Calculations on O'3-NaNiO2 (start: r²SCAN) with G0W0@r2SCAN yield a band gap by G0W0 from r2SCAN of 1.13 eV, a least direct gap within one spin by G0W0 from r2SCAN of 1.43 eV, a splitting of the conduction edge between the spins by G0W0 from r2SCAN of 0.00 eV and a splitting of the valence edge between the spins by G0W0 from r2SCAN of 0.00 eV.
With G0W0@r2SCAN, we obtain for CoMnO3 [R-3] (start: r²SCAN) a band gap by G0W0 from r2SCAN of 0.99 eV, a least direct gap within one spin by G0W0 from r2SCAN of 1.02 eV, a splitting of the conduction edge between the spins by G0W0 from r2SCAN of 0.31 eV and a splitting of the valence edge between the spins by G0W0 from r2SCAN of 1.10 eV.
Calculations on delafossite AgCrO2 (start: r²SCAN) with G0W0@r2SCAN yield a band gap by G0W0 from r2SCAN of 2.38 eV, a least direct gap within one spin by G0W0 from r2SCAN of 2.54 eV, a splitting of the conduction edge between the spins by G0W0 from r2SCAN of 0.00 eV and a splitting of the valence edge between the spins by G0W0 from r2SCAN of 0.00 eV. Measurements on it find a band gap of 1.68 eV.
With G0W0@r2SCAN, we obtain for F4 V1 [P21/c] (start: r²SCAN) a band gap by G0W0 from r2SCAN of 3.96 eV, a least direct gap within one spin by G0W0 from r2SCAN of 3.99 eV, a splitting of the conduction edge between the spins by G0W0 from r2SCAN of 0.00 eV and a splitting of the valence edge between the spins by G0W0 from r2SCAN of 0.00 eV.